vdW-DF3-opt1 run on Mg2Ag3In in P-3m1, (10-10) surface, 16.2 Å film (remark: doubtful: it includes the strain energy of another functional's geometry) finished: surface energy σ = 0.97 J/m2
GGA-PBEsol run on tetragonal Zr4N5 in I4/m, (100) surface plane, 3.6 Å film finished: surface energy σ = 1.65 J/m2
GGA-PBEsol run on trigonal ordered YPt2In0.5Al0.5 in P-3m1, (10-10) surface plane, 11.5 Å film finished: surface energy σ = 1.81 J/m2
LAK run on MgTe in Pmmn, (010) surface, 14.0 Å film (remark: doubtful: it includes the strain energy of another functional's geometry) finished: surface energy σ = 0.28 J/m2
GGA-PBEsol run on trigonal Ca2MgS3 in P-3m1, (11-20) surface plane, 9.7 Å film finished: surface energy σ = 0.97 J/m2
r²SCAN run on hexagonal RbY2TlS4 in P-6m2, (11-20) surface plane, 10.0 Å film finished: surface energy σ = 0.68 J/m2
MACE-MPA-0 (machine-learned potential) run on CaRu2O6 in P-31m, (11-20) surface, 5.2 Å film finished: surface energy σ = 0.63 J/m2
BEEF-vdW run on trigonal HfZrCN in P3m1, (11-20) surface plane, 4.8 Å film (remark: doubtful: it includes the strain energy of another functional's geometry) finished: surface energy σ = 2.86 J/m2
HSE06 run on tetragonal TaCo4Al3 in I4/mmm, (100) surface plane, 10.2 Å film (remark: doubtful: it includes the strain energy of another functional's geometry) finished: surface energy σ = 2.11 J/m2
EAM (force field) run on tetragonal WFePt2 in P4/mmm, (110) surface plane, 5.8 Å film finished: surface energy σ = 2.39 J/m2
r²SCAN run on tetragonal Ti5NbCo4 in P4/mmm, (110) surface plane, 8.3 Å film (remark: doubtful) finished: surface energy σ = 2.21 J/m2
MACE-MPA-0 (machine-learned potential) run on orthorhombic AcBr2I in Cmcm, (010) surface plane, 12.2 Å film finished: surface energy σ = 0.01 J/m2
LDA run on Ta4Mo in R-3m, (0001) surface, 14.1 Å film (remark: doubtful: it includes the strain energy of another functional's geometry) finished: surface energy σ = 3.51 J/m2
GGA-PBEsol run on hexagonal ScTi3In3 in P63/m, (10-11) surface plane, 7.8 Å film finished: surface energy σ = 1.51 J/m2
SevenNet-0 (machine-learned potential) run on Ti3MoGa2 in P4/mmm, (110) surface, 11.3 Å film finished: surface energy σ = 1.57 J/m2
HSE06 run on HfZr2TiN4 in P4mm, (110) surface, 11.2 Å film (remark: doubtful: it includes the strain energy of another functional's geometry) finished: surface energy σ = 1.46 J/m2